Simulation summary

GaSr₂GeAs [P2₁/m] was studied in r2SCAN+rVV10, where its EF-referenced center of mass of the occupied Ge 4p partial DOS equals -1.86 eV, its n(As 4s) per atom summed over filled states equals 1.6, its EF-referenced center of mass of the occupied As 4s partial DOS equals -10.49 eV, its n(As 4p) per atom summed over filled states equals 4.5 and its EF-referenced center of mass of the occupied As 4p partial DOS equals -2.13 eV.
Within DFT (r2SCAN), CaPd4Ge2 [P42/mnm] is found to have an EFG Vzz (Ca) of 1.45 ×10²¹ V/m², an EFG asymmetry parameter η at the Ca site of 0.67, an unsigned quadrupole coupling constant (QCC) of Ca of 1.44 MHz, a highest Ca NQR frequency of 0.293 MHz, an EFG Vzz (Pd) of -4.65 ×10²¹ V/m² and an EFG asymmetry parameter η at the Pd site of 0.09.
Within r2SCAN+rVV10, NaAg2RhCl8 [P-1] is found to have an electron effective mass me* at 22° to [111] of 2.7 m_e, an electron effective mass me* at 14° to [101̄] of 9.9 m_e and an electron effective mass me* at 17° to [11̄1] of 10 m_e.
Within DFT (r2SCAN), Pt₄IrRh₃ [I4/mmm] is found to have a CIELAB lightness L* of 91, an a* value of 0.00, a b* value of 2 and a C* value in CIELAB color space of 2.
Within DFT (r2SCAN), Sr₃GeO₅ [I4cm] is found to have a bulk modulus K of 82 GPa.
Zr2IrSi2 [Immm] was studied in DFT (r2SCAN), where its absorption cross section per unit volume of a small sphere in water from 400 to 700 nm equals 15 μm²/μm³ and its absorption cross section per unit volume of a small sphere in water from 700 to 1350 nm equals 4.8 μm²/μm³.
Within r2SCAN+U, Mg2FeIrO6 [R3] is found to have a modulus of the Fe atomic spin moment with SO coupling of 3.85 μ_B, a modulus of the Ir atomic spin moment with SO coupling of 0.64 μ_B and a net spin moment μS from a spin-orbit calculation of 3.18 μB per formula unit.
Within r2SCAN+rVV10, Cs2NaNbI6 [Fm-3m] is found to have a first-neighbor distance r(Nb–I) of 2.85 Å, a first-neighbor distance r(Na–I) of 3.07 Å and a first-neighbor distance r(Cs–I) of 4.18 Å.
Ca₂Ba₂P₂S [I4/mmm] was studied in r2SCAN+rVV10, where its Pugh ratio (K/G) equals 2.39, its P-wave velocity VP equals 4.46 km s⁻¹, its transverse speed of sound equals 2.31 km s⁻¹, its average elastic wave velocity vm equals 2.59 km s⁻¹, its characteristic Debye temperature Θ equals 246 K and its glass limit of κ_lat equals 0.51 W m⁻¹ K⁻¹.
Within r2SCAN+rVV10 shifted to the HSE06 gap, Sn₃TeS₈ [R3̄m] is found to have a n⊥c (λ = 589 nm) of 3.48 and a n (E ∥ c, λ = 589 nm) of 3.12.
GaNi₂Sc₂ [C2/c] was studied in DFT (r2SCAN), where its EFG Vzz (Sc) equals 2.17 ×10²¹ V/m², its EFG asymmetry parameter η at the Sc site equals 0.43, its unsigned quadrupole coupling constant (QCC) of Sc equals 11.5 MHz, its highest Sc NQR frequency equals 2.42 MHz, its EFG Vzz (Ni) equals 4.87 ×10²¹ V/m² and its EFG asymmetry parameter η at the Ni site equals 0.11.
Ni₉ZrMg₂ [R3̄m] was studied in DFT (r2SCAN), where its atomic volume equals 12.6 A^3/atom.
Within r2SCAN+rVV10, TmPr₂Cs₃S₆ [C2/m] is found to have a formation energy of -2.13 eV atom⁻¹.
Within r2SCAN+rVV10, ordered MgTe₀.₅S₀.₅ [P3m1] is found to have a conduction-band density-of-states effective mass of 0.27 m_e, an effective DOS Nc (T = 300 K) of 3.5e+18 per cm³, a CB1–CB2 separation of 2.16 eV, a hole effective mass mh* of 1.0 m_e, a hole density-of-states effective mass of 2.9 m_e and an effective density of states at the valence band edge at 300 K of 1.2e+20 per cm³.
Ba3Al2Sb4 [Pnma] was studied in r2SCAN+rVV10, where its bulk modulus K equals 33 GPa.
C₁₂H₂₀N₂O₂ [P1̄] was studied in r2SCAN+rVV10, where its calculated smallest direct gap equals 2.20 eV.